Calculated properties

| formula | case | functional | remark | shortest bond length F-Co (to the surface) [Å] | longest bond length F-Co (to the surface) [Å] | height above the adsorbate-free surface's top heavy atom [Å] |
|---|---|---|---|---|---|---|
| bare Co(0001) surface | F atom (bonded to 3 Co of the surface; one of 3 alike) of reacted ClF3 (split into Cl (on Co) and 3 × F (on Co)), surface coverage 1.19 nm⁻² | r2SCAN+rVV10 | other products may be lower | 1.97 | 2.10 | 1.5 |